Calculated properties

Crystal  Symmetry  Theory  Result
TlHgAsS3  Cmce  r2SCAN+rVV10  calculated bandgap 1.52 eV
monoclinic In2Ti8Sb  C2/m  r²SCAN  product of resistivity and electron mean free path along the least favourable axis 86.7 ×10⁻¹⁶ Ω m²
orthorhombic NiCa2  Cmcm  r²SCAN  ΔH_f -0.05 eV/atom
V2OF5  C2  r2SCAN+U shifted to the HSE06 gap  index of refraction at 589 nm for light polarized 34° from the c-axis 1.71; refractive index along the b axis at 589 nm 1.99; index of refraction at 589 nm along a principal axis tilted 53° from a 2.12
C10H17NO3  P21  r²SCAN  r²SCAN energy gap without spin-orbit interaction 5.36 eV
Ba3CeTh2N6  C2/m  r²SCAN  ⟨V_Bader⟩(Ba) 24.8 Å3; ⟨V_Bader⟩(Ce) 17.6 Å3; ⟨V_Bader⟩(Th) 19.6 Å3; ⟨V_Bader⟩(N) 17.2 Å3
triclinic CrLa6Ge2S14  P1  r2SCAN shifted to the HSE06 gap  long-wavelength index of refraction 2.46; high-frequency dielectric constant 6.06; refractive index at 589 nm 2.63; long-wavelength birefringence 0.036; Δn(589 nm) 0.118; photon energy at which the direct absorption coefficient reaches 1 μm⁻¹ 1.97 eV
monoclinic UBi2Rb2S6  C2/m  r2SCAN+rVV10  conduction-band effective mass 22.00 m₀
orthorhombic BeGdKS3  Cmcm  r²SCAN  conduction-band effective mass 1.00 m₀
orthorhombic Pt2PdNb  Pmmn  r²SCAN  bulk modulus B 255 GPa
monoclinic Cu2As2Se5  C2/m  r2SCAN+rVV10  Se 4p-band center vs. E_F (occupied states) -3.36 eV
orthorhombic Zn2IrCa  Cmcm  r²SCAN  ΔH_f -0.39 eV/atom
hexagonal Fe4LuB  P6/mmm  r²SCAN  Lu 5d PDOS at E_F (states/eV/Lu atom) 0.25; Lu 4f PDOS at E_F (states/eV/Lu atom) 0.003; Fe 3d PDOS at E_F (states/eV/Fe atom) 0.34; B 2p PDOS at E_F (states/eV/B atom) 0.19
cubic AuPd2Sb  Fm-3m  r²SCAN  N(E_F) 0.31 per eV per atom
tetragonal Fe4MnTi3  P4/mmm  r²SCAN  Ti 3d PDOS at E_F (states/eV/Ti atom) 0.37; Mn 3d PDOS at E_F (states/eV/Mn atom) 0.63; Fe 3d PDOS at E_F (states/eV/Fe atom) 0.58
orthorhombic I  Immm  r2SCAN+rVV10  CIE L* 81; colour parameter a* -2; colour coordinate b* 24; C* (CIELAB color) 24
Sc2Nb3Si4  P21/c  r²SCAN  average interband contribution to Im(ε) in the 800–2500 nm range 32
Mg8RuIn2  Immm  r²SCAN  interband imaginary permittivity ε″ at 0.5 eV 83; interband imaginary permittivity ε″ at 0.75 eV 49; interband imaginary permittivity ε″ at 1 eV 27; interband imaginary permittivity ε″ at 1.25 eV 19; interband imaginary permittivity ε″ at 1.5 eV 23; interband imaginary permittivity ε″ at 2 eV 28
monoclinic Ga2Pt8Cr  C2/m  r²SCAN  Fermi-level DOS including spin-orbit effects 0.69 per eV per atom
triclinic Sn2PuNaCl8  P-1  HSE  calculated lowest direct bandgap 3.32 eV
monoclinic Ra2Rb2O3  C2/m  r2SCAN+rVV10  electron effective mass for density of states calculations 0.42 m₀; N_c at 300 K 6.7e+18 cm⁻³; spacing of the two lowest CBs 2.53 eV; hole effective mass m_p* 2.4 m₀; effective hole mass for density of states calculations 6.3 m₀; valence-band effective DOS at 300 K 3.9e+20 cm⁻³
orthorhombic AlInZnF6  Imma  r²SCAN  conduction-band effective mass 1.50 m₀
monoclinic SnIrY2  P21/m  r²SCAN  plasma frequency ω_p 2.64 eV; Fermi-surface rms average of v_F 4.09 ×10⁵ m/s; ρ·λ 30.4 ×10⁻¹⁶ Ω m²; minimum plasma frequency 1.86 eV; maximum plasma frequency 3.58 eV; product of resistivity and electron mean free path along the most favourable axis 17.4 ×10⁻¹⁶ Ω m²
Zr2TiS4  C2/m  r²SCAN  largest on-site spin moment (sphere-integrated) 0.84 Bohr magnetons